Calculated properties

Q: What does GGA-PBEsol give for BiAl2BO6 in C2 (remark: doubtful: the cell and its end members may not have kept one structure)?
A: The energy of mixing from BiB3O6 and BiAl3O6 in the C2 structure is 12.55 meV/atom.

Task: estimate the HSE06 result for a La dopant on a Ba site (LaBa) (20-fold site) in BaPt₃ in C2/m, No. 12 (site fraction 1/9) (remark: doubtful: it includes the strain energy of another functional's geometry).
Answer: substitution energy -1.37 eV

Task: estimate the GGA-PBEsol result for Ta₄CoIr₅Al₆ in I4̄2m, No. 121.
Answer: volume 14.7 Å³/atom

Task: estimate the optB88-vdW result for the (100) surface of MnPdP in P4/nmm (9.1 Å film).
Answer: density of states within about 0.2 eV of the Fermi level 0.549 states/eV per atom, spin polarisation near the Fermi level -6.39 % and largest spin moment on one atom 3.601 μB

Task: estimate the HSE06 result for a neutral Se monovacancy (VSe) (site 2 of 2) in Zn₆S₃Se₂Te in P3m1, No. 156 (cell size N_atoms = 36).
Answer: theoretical widest gap near the Fermi level 1.186 eV and theoretical gap between filled and empty levels 1.186 eV

Task: estimate the r²SCAN result for a neutral O interstitial in W2P3 in C2/m (30-atom cell).
Answer: density of states within about 0.4 eV of the Fermi level 0.343 states/eV per atom

Task: estimate the LDA result for L12 MnPt₃ in Pm3̄m, No. 221.
Answer: magnetic moment 1.02 μB/atom
When it is measured, the saturation moment per atom is 1.01 μB (Cu3Au type, 0 K, ordered state).

Q: What does r2SCAN+rVV10 give for Ti₆NiAg₃Al₂ in I4mm, No. 107 (remark: doubtful: the cells may be in different spin or electronic states, so their differences needn't come from the stated change)?
A: The energy of mixing from Ti3Ni2Al and Ti3Ag2Al in the P4/mmm structure is 53.42 meV/atom.

Task: estimate the PET-MAD-S 1.6 (machine-learned potential) result for a neutral Bi-on-Ca antisite (next to 5 Ag, 3 Bi and 6 Ca) in Ca4Ag3Bi in R-3m (32-atom cell, from the pure elements).
Answer: formation energy 1.19 eV

Task: estimate the HSE06 result for a neutral Zn monovacancy (VZn) in a sheet of ZnBr₂ (Zn-rich limit, 36-atom supercell) (remark: doubtful: it includes the strain energy of another functional's geometry).
Answer: formation energy 4.66 eV

Task: estimate the MS-B86bl result for a neutral O interstitial in SrScPd2Al in I-4m2 (25-atom cell).
Answer: density of states within about 0.4 eV of the Fermi level 0.590 states/eV per atom

Task: estimate the optB86b-vdW result for a (100) film of Pd8SbTe2 (about 7 Å thick (on the ordered crystal's own axes)).
Answer: work function 4.66 eV

Q: What does LDA give for a neutral Al interstitial in V3Ir4Al8 in Pm-3m (30-atom cell)?
A: The density of states within about 0.4 eV of the Fermi level is 0.580 states/eV per atom, the spin polarisation near the Fermi level is 46.09 %, the net spin moment of the cell is 13.66 μB and the largest spin moment on one atom is 1.849 μB.

Q: What does LDA give for an Al dopant on a Ge site (AlGe) (5-fold site) in LaCuNiGe₂ in Cmme, No. 67 (site fraction 1/12) (remark: doubtful: it includes the strain energy of another functional's geometry)?
A: The substitution energy is 0.64 eV.

Q: What does HSE06 give for the (110) surface of La2AsTe in P4/mmm (9.4 Å film)?
A: The theoretical band gap is 0.00 eV.

Task: estimate the GGA-PBEsol result for Ti3ZnN in P63/mmc.
Answer: lowest optical phonon at the zone centre (negative if imaginary) 127.9 cm⁻¹

Task: estimate the r²SCAN result for a (110)-oriented surface of TiTaWAl in P4mm, No. 99 (thickness t = 11.5 Å).
Answer: surface energy 2.46 J/m2

Q: What does HSEsol give for a film, in (001) orientation, of HfSnO₄ (with a thickness of about 10 Å, orientation given in the ordered crystal's own axes)?
A: The ionization potential is 7.91 eV.

Task: estimate the vdW-DF result for a (001)-oriented surface of TaNbC₂ in I4₁/amd, No. 141 (thickness t = 8.9 Å).
Answer: density of states within about 0.2 eV of the Fermi level 0.364 states/eV per atom

Task: estimate the SCAN+rVV10 result for a (112̄0)-oriented surface of LiBaAlF₆ in P312, No. 149 (thickness t = 10.3 Å).
Answer: electron affinity 1.46 eV

Task: estimate the LDA result for a (100)-oriented surface of K₂PdS₂ in Immm, No. 71 (thickness t = 7.2 Å).
Answer: electron affinity 2.77 eV

Q: What does GGA-PBEsol give for a neutral Zr vacancy (next to 3 C and 3 N) in Zr7C2N5 in P-1 (28-atom cell, from the pure elements)?
A: The formation energy is 5.66 eV.

Task: estimate the GGA-PBEsol result for a (001)-oriented surface of orthorhombic YInO₃ (thickness t = 10.9 Å) (remark: doubtful: the cell isn't fully relaxed).
Answer: electron affinity 3.71 eV

Q: What does MACE-MPA-0 (machine-learned potential) give for Ni₃ZnAl₂ in P4/mmm, No. 123?
A: The volume is 12.1 Å³/atom.

Task: estimate the LDA result for an As dopant on a Se site (AsSe) (next to 4 In) in CaMnIn₄Se₈ in R3m, No. 160 (site fraction 1/16).
Answer: density of states within about 0.4 eV of the Fermi level 0.187 states/eV per atom, spin polarisation near the Fermi level 76.16 %, net spin moment of the cell 8.893 μB and largest spin moment on one atom 4.427 μB

Q: What does LDA give for a neutral S-on-Cu antisite (SCu) in CuS₂ in R3̄m, No. 166 (cell size N_atoms = 24)?
A: The density of states within about 0.4 eV of the Fermi level is 0.362 states/eV per atom.

Q: What does SevenNet-l3i5 (machine-learned potential) give for BaPbAl4O8 in Pm?
A: The shear modulus (Hill average) is 37.89 GPa, the Young's modulus (Hill average) is 96.44 GPa, the highest zone-centre vibration of the computed cell is 854.4 cm⁻¹, the energy of mixing from BaAl2O4 and PbAl2O4 in the Ama2 structure is 3.208 meV/atom, the Poisson's ratio (Hill average) is 0.273 and the longitudinal speed of sound in a polycrystal is 5.163 km/s.

Task: estimate the Stillinger-Weber (force field) result for ZnCd₃STe₃ in R3m, No. 160.
Answer: volume 30.0 Å³/atom

Task: estimate the r2SCAN+D3(BJ)-ATM result for In2Al2Te5S in Cm.
Answer: hole mass (harmonic mean over directions) 0.525 m_e and energy of mixing from InAlS3 and InAlTe3 in the Cmc21 structure 35.52 meV/atom

Task: estimate the N12 result for a Br dopant on an I site (BrI) (site 2 of 4) in MoI₃ in Pmmn, No. 59 (site fraction 1/24).
Answer: net spin moment of the cell 0.000 μB and largest spin moment on one atom 1.811 μB

Q: What does rSCAN give for WAlO₄ in I4₁/a, No. 88?
A: The density of states within about 0.4 eV of the Fermi level is 0.452 states/eV per atom.

Task: estimate the GGA-PBEsol result for a Pb dopant on a Zn site (PbZn) in wurtz-stannite Cu₂ZnSiS₄ (site fraction 1/4).
Answer: substitution energy 1.36 eV